formula & case & method & remark & result \\
\hline
low-density amorphous InGaZnO4 (5.53 g/cm³) & O atom (bonded to 1 Ga and 2 Zn at 1.85 to 1.97 Å), quenched sample no. 3, free of defects & r2SCAN with semicore states & such values missed their lab check; a learned potential made the glass & C_Q (e²qQ/h) of ¹⁷O 4.89 MHz \\
gas-phase dissociative electron attachment e⁻ + InMe3(OMe2) → InMe2(OMe2) + CH3⁻ & - & PBE0-D3(BJ)//ωB97X-D3(BJ) & not checked against measurements & thermochemical onset at 0 K 2.78 eV \\
a-In–Ga–Zn–O with cation ratio In:Ga:Zn = 2:1:2 & Zn atom (bonded to 4 O; 2.86 Å from the defect) at interstitial H (charge -1; as a hydroxyl; nearest metals Zn at 2.6 Å, In at 2.7 Å, In at 2.7 Å, Zn at 2.9 Å and In at 2.9 Å) & LAK on r2SCAN geometries & such values missed their lab check; a learned potential made the glass; it may ionize in a larger cell; metals trap two of the electrons, and in HSE06 such forms are almost never as stable as charge +1 & QCC C_Q for Zn-67 -23.1 MHz \\
diamond cubic silicon & Mn interstitial, charge +1, spin 2, about C3v symmetry, nucleus: Si with 4 Si at 2.35 to 2.36 Å, 4.53 Å from the atom with the most spin, mean of 6 alike & r2SCAN on HSE06 geometries & the isotropic part lacks core polarization & isotropic part of the ²⁹Si hyperfine tensor -2.75 MHz; silicon-29 dipolar hyperfine coupling constant (A∥ − A_iso)/2 -0.29 MHz \\
shorted metal-ferroelectric-metal structure of Pca2_1 Hf0.5Zr0.5O2(111) with Ru(0001) as top and bottom electrodes & 6 cation planes thick, ordered alloy, hcp Ru strained to fit the film, abrupt single-domain model, polarization counted from cubic fluorite, with 1 O added for each outermost cation at its top interface, polarized toward the top interface & PBEsol on r2SCAN+rVV10 geometries & not checked against measurements & top-interface CBO shift from the stoichiometric-interface value 0.53 eV \\
TiCl4 adsorbed on chlorinated α-Al2O3(0001), with 5.1 terminal Cl and 5.1 bridging OH per nm² & molecular adsorption, coverage 0.73 nm⁻² & RPBE-D3//r2SCAN+rVV10 & not checked against measurements & adsorbate binding energy Eb (more negative = stronger binding) -0.27 eV \\
monoclinic (P21/c) ZrO2 with Ge on 12.5% of the cation sites, with the dopants filling adjacent cation planes in turn, normal to the polar phase's a axis & stress-free, Zr28Ge4O64 cell & r2SCAN meta-GGA & not checked against measurements & computed E_gap (counting any defect levels) 3.60 eV \\
self-trapped holes (a peroxide at charge +2) in amorphous Ga-Zn oxide (Ga:Zn = 1:1) & on atoms within a few Å of an O site at the top of the valence band, originally bonded to Ga at 1.81 Å, Zn at 1.88 Å, Zn at 1.96 Å & HISS & a learned potential made the glass; not checked against measurements, and a related check on crystals missed; one site in one model; includes a lasting rearrangement of the glass & transition level (0/2+) below Ec 2.76 eV; transition level (0/2+) above Ev 1.34 eV \\
reaction Ru(acac)2(CO)2(g) + 3 HCHO(g) → Ru(s) + 3 C2H2(g) + 9 CO(g) + 7 H2(g) & acac: acetylacetonate & r2SCAN+rVV10//rev-vdW-DF2 & this method missed its lab check, putting depositions too far uphill & ΔE_rxn (electronic) 18.33 eV; ΔG_rxn (200 °C, each gas at 1 bar) 6.02 eV; ΔG_rxn (300 °C, each gas at 1 bar) 3.88 eV; ΔG_rxn (400 °C, each gas at 1 bar) 1.74 eV \\
gas-phase negative ion formation via e⁻ + C2F5CN → CF2CF2CN + F⁻ & parent molecule: pentafluoropropionitrile & PBE0-D3(BJ)//ωB97X-D3(BJ) & not checked against measurements & thermochemical onset at 0 K 1.92 eV \\
H-covered Si0.5Ge0.5(100) surface (2×1, 1 H on each dimer atom) & etch step (*Si)Si(OH)3 + H2O(g) + H2O(g) → *SiH + H2O(g) + Si(OH)4(g) (H2O breaking the last Si-Si back bond, with a second H2O as the proton's relay; once the site has reacted with 2 H2O), starting coordination of the Si site: 3 O at 1.63, 1.64, 1.65 Å + 1 Si at 2.36 Å, scissile bond 2.36 Å, A_cell = 1.22 nm² & transition-state theory on RPBE//r2SCAN+rVV10 & r2SCAN+rVV10 missed its lab check on barriers; one random arrangement of the alloy & log10 of the elementary-step rate constant in s⁻¹ from the adsorbed state at T = 25 °C -3.8; log10 of the elementary-step rate constant in s⁻¹ from the adsorbed state at T = 250 °C 3.1 \\
the reaction Ta(CH3)3Cl2* + AlH(CH3)2* → Ta(CH3)3Cl* + AlH(CH3)2Cl* on Al-terminated Al3Ta(110) & - & optB88-vdW//rev-vdW-DF2 & this method puts whole depositions too far uphill; an adsorbed state has a lower form, perhaps behind a barrier & reaction energy relative to isolated adsorbed species, without coadsorbate interactions -1.61 eV \\
the gas-phase dissociative electron attachment e⁻ + TiCpBr → TiCp⁻ + Br & - & CCSD(T)//ωB97X-D3(BJ) & not checked against measurements; a ground state's spin is unsure & thermochemical onset at 0 K 4.30 eV \\
gaseous HfMe3⁻ & singlet, anion of: trimethylhafnium & ωB97X-D3(BJ) & - & ZPE 2.674 eV \\
reaction Si2H6* → SiH3SiH2* + H* on Si-terminated ZrSi2(021) (axes c < a < b) & - & r2SCAN+rVV10//rev-vdW-DF2 & the same calculation in rev-vdW-DF2 missed its lab check & TS energy vs. gas-phase reactant -0.44 eV \\
F_ad on free-standing ML GaTe & - & rev-vdW-DF2 & the same atoms are lower as another defect; not checked against measurements & binding energy of the free neutral atom to the sheet (positive if bound) 2.77 eV \\